Calculations on a neutral gallium vacancy defect in CaIrGaAl (space group R3m, no. 160) (supercell size: 52 atoms, reference: pure elements) with PET-MAD-S 1.6 (machine-learned potential) yield an E<sub>f</sub> of 1.46 eV.

With PET-OMAD-S (machine-learned potential), we obtain for a neutral lanthanum vacancy defect in La<sub>2</sub>PtAu<sub>3</sub>Al<sub>4</sub> (space group P-4m2, no. 115) (supercell size: 30 atoms, reference: pure elements) an E<sub>f</sub> of 3.58 eV.

Calculations on the (100) surface of HfCoSi3 (space group Cmmm) (5.7 Å film) with r²SCAN yield a work function φ of 4.77 eV.

With MACE-MPA-0 (machine-learned potential), we obtain for a neutral selenium vacancy defect in rocksalt lead(II) selenide (space group Fm-3m, no. 225) (Pb-rich limit, 32-atom supercell) an E<sub>f</sub> of 0.85 eV.

Calculations on the (100) GaAl<sub>4</sub>N<sub>2</sub>P<sub>3</sub> surface (space group I-4m2, no. 119) (film thickness 5.4 Å) with mBEEF (remark: doubtful: it includes the strain energy of another functional's geometry) yield an E<sub>surf</sub> of 1.04 J m-2.

With HISS, we obtain for the (100) Mg<sub>2</sub>CdS<sub>2</sub>Se surface (space group Cmc2<sub>1</sub>, no. 36) (film thickness 12.3 Å) a calculated bandgap of 4.02 eV.

Calculations on a (100)-cut slab of dicobalt germanide (t ≈ 7 Å, outermost Co atoms replaced with Pt) with HISS yield a net magnetization of 0.94 μB/atom.

Calculations on the (11-20) PtNiAgAl<sub>3</sub> surface (space group P3m1, no. 156) (film thickness 4.3 Å) with EV93 (remark: doubtful) yield a density of electronic states g(E) within roughly 0.2 eV on either side of the Fermi level of 0.719 states/eV per atom.

Calculations on a substitutional vanadium impurity at the titanium site in Ti<sub>4</sub>N<sub>5</sub> (space group I4/m, no. 87) (substituted fraction x = 1/16) with GGA-PBEsol yield an energy of substitution of 1.31 eV.

With HSE, we obtain for a (010)-cut slab of Ag<sub>5</sub>Cu (t<sub>film</sub> ≈ 8 Å, surface ∥ parent {11-20}_hex, Cd replacing the outermost Ag) a calculated bandgap of 0.00 eV.

Calculations on the neutral oxygen self-interstitial in CaRuO<sub>4</sub> (space group I4<sub>1</sub>, no. 80) (periodic cell with 24 atoms) with r2SCAN+rVV10 yield a calculated largest E<sub>g</sub> near the Fermi energy of 0.284 eV and a calculated HOMO-LUMO gap of 0.284 eV.

With HSE, we obtain for the (100) surface of KAg2SbSe4 (space group I-42m) (7.0 Å film) (remark: doubtful: the cells may differ in a second way, such as a distortion that only some of them made, so their differences needn't come from the stated change) a calculated bandgap of 1.93 eV.

With SCAN+rVV10, we obtain for a neutral boron interstitial in WMo<sub>2</sub>C<sub>3</sub> (space group P-62m, no. 189) (periodic cell with 36 atoms) a density of electronic states g(E) within roughly 0.4 eV on either side of the Fermi level of 0.147 states/eV per atom.

Calculations on a substitutional cadmium impurity at the aluminum site (next to 3 As and 1 P) in Al<sub>2</sub>BPAs<sub>2</sub> (space group P3m1, no. 156) (substituted fraction x = 1/8) with WC yield a calculated HOMO-LUMO gap of 0.000 eV.

With GGA-PBEsol, we obtain for the (010) SnSi<sub>3</sub>C surface (space group Imm2, no. 44) (film thickness 7.5 Å) an E<sub>surf</sub> of 1.40 J m-2.

Calculations on ZrTiB (space group Cm, no. 8) with HSE yield a formation energy of -0.50 eV per atom.

With GGA-PBEsol, we obtain for a (11-20)-cut slab of ZnAlPS (approximately 13 Å thick, indexed in the unit cell of the ordered structure) an E<sub>vac</sub> − E<sub>VBM</sub> of 5.84 eV.

With r²SCAN, we obtain for Ga<sub>3</sub>BP<sub>4</sub> (space group Amm2, no. 38) a mass density of 3.766 g cm⁻³, an average nearest-neighbor distance of 2.183 Å, a length of lattice vector a of 3.676 Å, a lattice parameter b of 9.228 Å, a cell parameter along the c axis of 8.937 Å and a mean Ga–neighbor distance (4 nearest neighbors) of 2.336 Å.

Calculations on a substitutional arsenic impurity at the germanium site in Sc<sub>10</sub>Ge<sub>3</sub>Te<sub>3</sub> (space group P31m, no. 157) (substituted fraction x = 1/9) with r2SCAN+SOC yield a density of electronic states g(E) within roughly 0.4 eV on either side of the Fermi level of 0.750 states/eV per atom.

Calculations on the neutral indium self-interstitial in InBi<sub>4</sub>Se<sub>7</sub> (space group P-3m1, no. 164) (supercell size: 36 atoms, reference: pure elements) with r2SCAN+D3(BJ) yield an E<sub>f</sub> of 0.62 eV.

Calculations on a neutral platinum-on-titanium antisite defect in TiMo<sub>5</sub>PtAl (space group Pmm2, no. 25) (supercell size: 32 atoms, reference: pure elements) with r²SCAN yield an E<sub>f</sub> of 0.28 eV.

With r²SCAN, we obtain for a substitutional lanthanum impurity at the molybdenum site in A15 trimolybdenum silicide (substituted fraction x = 1/24) a density of electronic states g(E) within roughly 0.4 eV on either side of the Fermi level of 0.496 states/eV per atom.

With PET-MAD-S 1.6 (machine-learned potential), we obtain for a neutral Cu vacancy (site 3 of 3) in La2Cu4Zn3In (space group P-4m2) (30-atom cell, from the pure elements) an E<sub>f</sub> of 0.40 eV.

With HISS, we obtain for a neutral arsenic-on-iridium antisite defect in ZrIrAs (space group P31m, no. 157) (periodic cell with 27 atoms) a density of electronic states g(E) within roughly 0.4 eV on either side of the Fermi level of 0.318 states/eV per atom.